MACE-MPA-0 (machine-learned potential) predicts that monoclinic Ag8Au3Cu (C2/m, monoclinic) has a bulk modulus K of 95 GPa.
GFN1-xTB (tight binding) gives cubic Rh7Ti (Fm-3m, cubic) a bulk modulus K of 181 GPa.
MACE-MPA-0 (machine-learned potential) predicts that rhombohedral GaPd2La (R-3m, rhombohedral) has a bulk modulus K of 77 GPa.
PET-OMAD-S (machine-learned potential) gives cubic InBa3O (Pm-3m, cubic) a bulk modulus K of 33 GPa.
HSEsol gives Ta3Nb4 (I4/mmm) a bulk modulus K of 200 GPa.
SevenNet-l3i5 (machine-learned potential) predicts that orthorhombic ZrCd2O4 (Pbam, orthorhombic) has a bulk modulus K of 100 GPa.
PBEsol predicts that Cd5S4Te (I-4) has a bulk modulus K of 56 GPa.
rigid-ion Morse (force field) gives Mg3ZnSi2O8 (P-3m1) a bulk modulus K of 113 GPa.